Calculated properties

According to DFT-PBEsol, α-PbO2-type ZnF2 has an electron effective mass of 0.42 electron masses.

At the revTPSS level, ordered Ta0.5Nb0.5N (C2) (uniaxial strain ∥ [100]: -2.4%) (remark: doubtful) shows an electron effective mass of 0.47 electron masses.

According to DFT-PBEsol, HfSi3O8 (P-4m2) has an electron effective mass of 0.67 electron masses.

At the PW91 level, LiGaHf2O6 (lithium gallium hafnium oxide) (Pmm2) (at the lattice parameters of LiInHf2O6) shows an electron effective mass of 0.69 electron masses.

According to DFT-PBE, orthorhombic TiBaO3 (uniaxial strain ∥ [100]: +1.5%) has an electron effective mass of 0.84 electron masses. Experimentally, unstrained TiBaO3 (P4mm) has an electron mass of 6.5 m_e.

At the DFT-PBEsol level, TiSiC2 (P3m1) (remark: doubtful) shows an electron effective mass of 0.77 electron masses.

According to DFT-r2SCAN, perovskite KZnF3 (Pm-3m) (-0.75% uniaxial strain along [001]) has an electron effective mass of 0.46 electron masses.

According to DFT-PBE, Zn4GeSi3As8 (P-4) has an electron effective mass of 0.04 electron masses.

At the PBE+D3(BJ) level, Al2GaB3N6 (Cm) (uniaxial strain ∥ [010]: +0.75%) shows an electron effective mass of 0.58 electron masses.

According to DFT (LDA), BN (P-6m2) (+2% biaxial strain parallel to (0001)) (remark: doubtful: the k-points may have missed a band edge, or a crossing of bands) has an electron effective mass of 0.80 electron masses.

At the DFT-PBEsol level, an atomically thin sheet of Sb2O2ClBr (uniaxial strain ε_yy = +4.8%, y in-plane and ⊥ shortest lattice vector) shows an electron effective mass of 0.28 electron masses.

According to DFT-PBEsol, HgCd3S3Se (Pm) (uniaxial strain ∥ [001]: +1.5%) has an electron effective mass of 0.06 electron masses.

At the GLLB-SC level, HfZrS2Se2 (P3m1) (+2.4% biaxial strain in the (0001) plane) shows an electron effective mass of 0.71 electron masses.

According to DFT-PBE, PbAl2ZrO6 (lead aluminum zirconium oxide) (R32) has an electron effective mass of 1.36 electron masses.

According to DFT-r2SCAN, Pb3ZrTi2O9 (lead zirconium titanium oxide) (Pm) (remark: doubtful) has an electron effective mass of 1.09 electron masses.

According to DFT (LDA), lithium niobate-type ZnGeO3 (biaxially strained by +2% in the (10-10) plane, cell otherwise fixed) has an electron effective mass of 0.21 electron masses.

At the DFT-PBE level, YGaN2 (yttrium gallium nitride) (R-3m) shows an electron effective mass of 0.42 electron masses.

At the PBE+D3(BJ) level, In3Al4P3As4 (R3m) shows an electron effective mass of 0.09 electron masses.

At the DFT-PBEsol level, sulvanite Cu3NbS4 (P-43m) (+2% uniaxial strain along [001], other dimensions held) shows an electron effective mass of 1.17 electron masses.

According to DFT-r2SCAN, KTaO3 (Pm-3m) (-2% biaxial strain in the (001) plane) has an electron effective mass of 0.41 electron masses. Measurements on KTaO3 (Pm-3m) find an electron mass of 0.5 m_e (density-of-states, degenerate n-type, Schottky barrier tunnelling).

At the GFN1-xTB (tight binding) level, ordered W0.5Mo0.5S2 (Cm) (-3.6% biaxial strain parallel to (100)) (remark: doubtful) shows an electron effective mass of 0.77 electron masses.

According to DFT-PBEsol, Sc2GaY3N6 (scandium gallium yttrium nitride) (Cm) has an electron effective mass of 0.32 electron masses.

At the DFT-PBE level, ordered Ga0.5Al0.5P (P3m1) (remark: doubtful) shows an electron effective mass of 0.15 electron masses.

At the DFT-PBEsol level, RbGaO2 (rubidium gallium oxide) (Fd-3m) (-1% biaxial strain parallel to (001)) shows an electron effective mass of 0.31 electron masses.